With DFT (PBEsol), we obtain for CsMgAuSe2 [Cmme] an electron effective mass of 0.37 m_e.

Calculations on SrCa2Al2As4 [C2/m] with WC yield an electron effective mass of 0.32 m_e.

Calculations on MgCd2PbSSe3 [Pm] with r2SCAN+SOC yield an electron effective mass of 0.24 m_e.

Calculations on Mg2ZrO4 [Pbam] with DFT (PBEsol) yield an electron effective mass of 1.09 m_e.

With revTPSS, we obtain for Ba3In2O5Se [P4/mmm] an electron effective mass of 0.18 m_e.

Calculations on Sr3AsBr3 [Pm-3m] with HISS yield an electron effective mass of 0.40 m_e.

Calculations on SrBi2HfO6 [R3] with r2SCAN meta-GGA yield an electron effective mass of 1.00 m_e.

With TASK, we obtain for Rb2TaNbO6 [R3m] an electron effective mass of 0.67 m_e.